First-principles data

When acetylacetone (enol) adsorbed on bare β-Si3N4(10-10) (0.76 intact molecules per nm²) is calculated with r2SCAN+rVV10 (remark: at best metastable, as a reacted form is lower in r2SCAN+rVV10; a bond of the surface opens), the surface preparation energy (distortion to the adsorption geometry) is 2.12 eV, the E(adsorbate in adsorbed geometry) − E(relaxed free adsorbate) is 3.52 eV, the interaction energy of the deformed adsorbate and surface is -9.09 eV and the nonlocal vdW term of the adsorption energy is -0.38 eV.

When SF6 adsorbed on hydroxylated bixbyite In2O3(111), with 3.4 bridging OH per nm² (coverage 0.56 per nm², intact) is calculated with r2SCAN+rVV10, the surface preparation energy (distortion to the adsorption geometry) is 0.00 eV, the E(adsorbate in adsorbed geometry) − E(relaxed free adsorbate) is 0.00 eV, the interaction energy of the deformed adsorbate and surface is -0.41 eV and the nonlocal vdW term of the adsorption energy is -0.28 eV.

We ran r2SCAN+rVV10 on hexafluorobutadiene adsorbed on fluorinated bixbyite Y2O3(111), with 3.1 bridging F per nm² (0.52 intact molecules per nm²) (remark: at best metastable, as a reacted form is lower in r2SCAN+rVV10) and found that its surface preparation energy (distortion to the adsorption geometry) is 2.07 eV, its E(adsorbate in adsorbed geometry) − E(relaxed free adsorbate) is 5.05 eV, its interaction energy of the deformed adsorbate and surface is -9.40 eV and its nonlocal vdW term of the adsorption energy is -0.46 eV.

We ran r2SCAN+rVV10 on BCl3 adsorbed on bare α-Al2O3(1-102) (coverage 0.82 per nm², intact) and found that its surface preparation energy (distortion to the adsorption geometry) is 0.96 eV, its E(adsorbate in adsorbed geometry) − E(relaxed free adsorbate) is 2.04 eV, its interaction energy of the deformed adsorbate and surface is -5.74 eV, its nonlocal vdW term of the adsorption energy is -0.42 eV, its ZPE change on adsorption is 0.04 eV and its highest harmonic ν̃ of the adsorbate is 1047 cm-1.

When NH2 adsorbed on α-cristobalite SiO2(101) with 4.9 NH2 per nm² (0.61 intact molecules per nm²) is calculated with r2SCAN+rVV10 (remark: the surface is metastable, as it has a lower form), the surface preparation energy (distortion to the adsorption geometry) is 0.05 eV, the E(adsorbate in adsorbed geometry) − E(relaxed free adsorbate) is 0.00 eV, the interaction energy of the deformed adsorbate and surface is -0.48 eV, the nonlocal vdW term of the adsorption energy is -0.10 eV, the ZPE change on adsorption is 0.07 eV and the highest harmonic ν̃ of the adsorbate is 3426 cm-1.

We ran r2SCAN+rVV10 on tBuNH2 adsorbed on Si(111), with one H on each top Si atom (0.87 intact molecules per nm²) and found that its surface preparation energy (distortion to the adsorption geometry) is 0.01 eV, its E(adsorbate in adsorbed geometry) − E(relaxed free adsorbate) is 0.00 eV, its interaction energy of the deformed adsorbate and surface is -0.26 eV and its nonlocal vdW term of the adsorption energy is -0.20 eV.

When pyridine adsorbed on Cu(100), with half a layer of Cl in fourfold hollows (c(2×2)) (0.99 intact molecules per nm²) is calculated with r2SCAN+rVV10, the surface preparation energy (distortion to the adsorption geometry) is 0.01 eV, the E(adsorbate in adsorbed geometry) − E(relaxed free adsorbate) is 0.00 eV, the interaction energy of the deformed adsorbate and surface is -0.36 eV and the nonlocal vdW term of the adsorption energy is -0.27 eV.

We ran r2SCAN+rVV10 on acetylacetone (enol) adsorbed on fluorinated rutile GeO2(110), with 5.6 terminal F and 5.6 bridging F per nm² (0.93 intact molecules per nm²) (remark: the gap nearly closes, so it's sensitive to the cell and method) and found that its surface preparation energy (distortion to the adsorption geometry) is 0.02 eV, its E(adsorbate in adsorbed geometry) − E(relaxed free adsorbate) is 0.01 eV, its interaction energy of the deformed adsorbate and surface is -0.64 eV and its nonlocal vdW term of the adsorption energy is -0.36 eV.

When EtSH adsorbed on AlN(0001), with three F for every four top Al atoms (1.00 intact molecules per nm²) is calculated with r2SCAN+rVV10 (remark: the slab has an unscreened polarization field; a bond of the surface opens), the surface preparation energy (distortion to the adsorption geometry) is 1.08 eV, the E(adsorbate in adsorbed geometry) − E(relaxed free adsorbate) is 0.24 eV, the interaction energy of the deformed adsorbate and surface is -3.46 eV and the nonlocal vdW term of the adsorption energy is -0.35 eV.

When GeCl4 precursor or reactant on an unpassivated monoclinic HfO2(-111) surface (0.76 intact molecules per nm²) is calculated with r2SCAN+rVV10 (remark: at best metastable, as a reacted form is lower in r2SCAN+rVV10), the surface preparation energy (distortion to the adsorption geometry) is 1.91 eV, the E(adsorbate in adsorbed geometry) − E(relaxed free adsorbate) is 3.00 eV, the interaction energy of the deformed adsorbate and surface is -6.74 eV, the nonlocal vdW term of the adsorption energy is -0.57 eV, the ZPE change on adsorption is 0.03 eV and the highest harmonic ν̃ of the adsorbate is 441 cm-1.

We ran r2SCAN+rVV10 on SiF4 on unpassivated GaAs(110) (0.74 intact molecules per nm²) and found that its surface preparation energy (distortion to the adsorption geometry) is 0.01 eV, its E(adsorbate in adsorbed geometry) − E(relaxed free adsorbate) is 0.01 eV, its interaction energy of the deformed adsorbate and surface is -0.41 eV, its nonlocal vdW term of the adsorption energy is -0.20 eV, its ZPE change on adsorption is 0.01 eV and its highest harmonic ν̃ of the adsorbate is 1026 cm-1.

When O3 adsorbed on GaN(10-10) with one NH2 on each top Ga and one H on each top N (1.01 intact molecules per nm²) is calculated with r2SCAN+rVV10 (remark: at best metastable, as a reacted form is lower in r2SCAN+rVV10), the surface preparation energy (distortion to the adsorption geometry) is 0.09 eV, the E(adsorbate in adsorbed geometry) − E(relaxed free adsorbate) is 0.07 eV, the interaction energy of the deformed adsorbate and surface is -0.88 eV, the nonlocal vdW term of the adsorption energy is -0.19 eV, the ZPE change on adsorption is 0.03 eV and the highest harmonic ν̃ of the adsorbate is 1103 cm-1.